Interstitial hydrogen in c-silicon (charge 0, spin 1/2, about D3d symmetry, nucleus: Si with 4 Si at 2.34 to 2.36 Å, 3.55 Å from the atom with the most spin, mean of 6 alike) was studied in PBEsol on HSE06 geometries (remark: this charge is never the stable one; probably depends on the cell's size; rough, as it's sensitive to the k-mesh; the isotropic part lacks core polarization), where its ²⁹Si isotropic hyperfine coupling constant equals -7.54 MHz and its silicon-29 dipolar hyperfine coupling constant (A∥ − A_iso)/2 equals 0.28 MHz.